First-principles data

ordered CuIn₀.₅Al₀.₅Te₁.₈₇₅Se₀.₁₂₅ (P1, triclinic) by HSEsol → ρ 5.74 g/cm^3, decomposition energy (negative if stable) 10 meV/atom
NiAs-type vanadium phosphide by optB86b-vdW → heat of formation -0.86 eV atom⁻¹ [measured: formation enthalpy = -255.2 kJ/mol (298 K)]
orthorhombic bismuth vanadate by the study of doping limits (r2SCAN, against HSE06's band edges) → n-type Fermi-level pinning position below the conduction band edge 0.33 eV, Fermi-level limit for hole doping, measured upward from the top of the valence band 1.47 eV
clinopyroxene CaZnGe₂O₆ (C2/c, monoclinic) by r2SCAN → ρ 4.81 g/cm^3, decomposition energy (negative if stable) 16 meV/atom, E_coh 4.95 eV atom⁻¹